Calculated properties

* amorphous Fe₅₅B₂₅Ta₂₀: r2SCAN (remark: a learned potential made the glass) mass density (ρ) 10.14 g/cm^3, average coordination number Z 11.9, average bond distance 2.517 Å, ΔE_form -0.0305 eV per atom
* amorphous Ta54Ti36Si10 oxide: r2SCAN+rVV10 (remark: a learned potential made the glass) mass density (ρ) 6.070 g/cm^3, Young's modulus E 107 GPa, average cation coordination number 5.56, average bond distance 1.930 Å, ΔE_form -3.10 eV per atom
* amorphous Ge25Sb17Se44Te14: r2SCAN+rVV10 (remark: a learned potential made the glass) mass density (ρ) 4.979 g/cm^3, Young's modulus E 20.7 GPa, average coordination number Z 2.69, average bond distance 2.562 Å, ΔE_form -0.123 eV per atom
* amorphous Co₉₀Hf₁₀: r2SCAN (remark: a learned potential made the glass) mass density (ρ) 9.916 g/cm^3, average bond distance 2.564 Å, ΔE_form 0.0129 eV per atom
* amorphous Si₂₆Se₇₄: r2SCAN+rVV10 (remark: a learned potential made the glass) mass density (ρ) 3.477 g/cm^3, Young's modulus E 12.5 GPa, average coordination number Z 2.52, average bond distance 2.303 Å, ΔE_form -0.306 eV per atom
* amorphous 49.6Ta₂O₅–45HfO₂–5.4La₂O₃ (mol%): r2SCAN+rVV10 (remark: a learned potential made the glass) mass density (ρ) 8.026 g/cm^3, Young's modulus E 107 GPa, average cation coordination number 6.06, average bond distance 2.060 Å, ΔE_form -3.27 eV per atom
* amorphous 54.4SiO₂–18.3Ta₂O₅–27.2HfO₂ (mol%): r2SCAN+rVV10 (remark: a learned potential made the glass) mass density (ρ) 5.423 g/cm^3, Young's modulus E 83.7 GPa, average cation coordination number 4.92, average bond distance 1.862 Å, ΔE_form -3.12 eV per atom
* amorphous 26.6Ta₂O₅–35.1HfO₂–35.1ZrO₂–3.2Al₂O₃ (mol%): r2SCAN+rVV10 (remark: a learned potential made the glass) mass density (ρ) 7.584 g/cm^3, Young's modulus E 122 GPa, average cation coordination number 6.09, average bond distance 2.051 Å, ΔE_form -3.38 eV per atom
* amorphous Si₀.₆₆Zr₀.₁₉La₀.₁₅O₁.₀₆₅N₀.₅₇₃: r2SCAN+rVV10 (remark: a learned potential made the glass) mass density (ρ) 3.967 g/cm^3, Young's modulus E 119 GPa, average cation coordination number 4.94, average bond distance 1.999 Å, ΔE_form -2.50 eV per atom
* amorphous Hf77La23 oxynitride with 30% N: r2SCAN+rVV10 (remark: a learned potential made the glass) mass density (ρ) 8.752 g/cm^3, Young's modulus E 125 GPa, average cation coordination number 6.01, average bond distance 2.220 Å, ΔE_form -3.09 eV per atom
* amorphous Co68Nb18Hf14: r2SCAN (remark: a learned potential made the glass) mass density (ρ) 10.10 g/cm^3, average coordination number Z 12.4, average bond distance 2.678 Å, ΔE_form -0.0144 eV per atom
* amorphous 79.5HfO₂–17.5Ta₂O₅–3Al₂O₃ (mol%): r2SCAN+rVV10 (remark: a learned potential made the glass) mass density (ρ) 8.791 g/cm^3, Young's modulus E 132 GPa, average cation coordination number 6.27, average bond distance 2.065 Å, ΔE_form -3.49 eV per atom
* amorphous 70.1HfO₂–13Y₂O₃–16.9TiO₂ (mol%): r2SCAN+rVV10 (remark: a learned potential made the glass) mass density (ρ) 7.813 g/cm^3, Young's modulus E 141 GPa, average cation coordination number 6.41, average bond distance 2.135 Å, ΔE_form -3.72 eV per atom
* amorphous 36ZrO₂–35SiO₂–23HfO₂–6TiO₂ (mol%): r2SCAN+rVV10 (remark: a learned potential made the glass) mass density (ρ) 5.048 g/cm^3, Young's modulus E 105 GPa, average cation coordination number 5.38, average bond distance 1.975 Å, ΔE_form -3.37 eV per atom
* amorphous Si56Ca32Y12 oxide: r2SCAN+rVV10 (remark: a learned potential made the glass) mass density (ρ) 3.040 g/cm^3, Young's modulus E 79.6 GPa, average cation coordination number 5.00, average bond distance 2.034 Å, ΔE_form -3.24 eV per atom
* amorphous 28.6In₂O₃–21.8Ga₂O₃–27.1SiO₂–22.6SnO₂ (mol%): r2SCAN+rVV10 (remark: a learned potential made the glass) mass density (ρ) 5.627 g/cm^3, Young's modulus E 108 GPa, average cation coordination number 5.09, average bond distance 1.998 Å, ΔE_form -2.07 eV per atom
* amorphous 60TiO₂–33ZrO₂–7TeO₂ (mol%): r2SCAN+rVV10 (remark: a learned potential made the glass) mass density (ρ) 4.565 g/cm^3, Young's modulus E 120 GPa, average cation coordination number 5.86, average bond distance 2.019 Å, ΔE_form -3.26 eV per atom
* amorphous Fe₃₂B₃₀Co₂₆Zr₁₂: r2SCAN (remark: a learned potential made the glass) mass density (ρ) 7.314 g/cm^3, average coordination number Z 11.7, average bond distance 2.470 Å, ΔE_form -0.135 eV per atom
* amorphous Ge₃₄Sb₂₀Se₄₆: r2SCAN+rVV10 (remark: a learned potential made the glass) mass density (ρ) 5.011 g/cm^3, Young's modulus E 28.5 GPa, average coordination number Z 2.94, average bond distance 2.543 Å, ΔE_form -0.103 eV per atom
* amorphous As₄₇Se₅₃: r2SCAN+rVV10 (remark: a learned potential made the glass) mass density (ρ) 4.409 g/cm^3, Young's modulus E 14.7 GPa, average coordination number Z 2.47, average bond distance 2.435 Å, ΔE_form -0.0240 eV per atom
* amorphous Sn80Ga20 oxide: r2SCAN+rVV10 (remark: a learned potential made the glass) mass density (ρ) 6.394 g/cm^3, Young's modulus E 125 GPa, average cation coordination number 5.77, average bond distance 2.045 Å, ΔE_form -1.78 eV per atom
* amorphous 71Ta₂O₅–29Y₂O₃ (mol%): r2SCAN+rVV10 (remark: a learned potential made the glass) mass density (ρ) 7.136 g/cm^3, Young's modulus E 96.2 GPa, average cation coordination number 6.02, average bond distance 2.082 Å, ΔE_form -3.26 eV per atom
* amorphous Si₀.₈₉Mg₀.₀₆B₀.₀₅O₀.₉₇₈N₀.₆₂₅: r2SCAN+rVV10 (remark: a learned potential made the glass) mass density (ρ) 2.701 g/cm^3, Young's modulus E 138 GPa, average cation coordination number 3.97, average bond distance 1.695 Å, ΔE_form -2.10 eV per atom
* amorphous Si₀.₈₃B₀.₁₇O₀.₉₇₈N₀.₆₂₅: r2SCAN+rVV10 (remark: a learned potential made the glass) mass density (ρ) 2.522 g/cm^3, Young's modulus E 124 GPa, average cation coordination number 3.82, average bond distance 1.643 Å, ΔE_form -2.06 eV per atom